Simulation summary

1. monoclinic (P21/c) HfO2 with Y on 3.12% of cation sites and H on 1.56% of anion sites, zero stress, one Hf31YO63H special quasirandom structure (SQS): PBEsol (remark: not checked against measurements) mean optical permittivity 4.93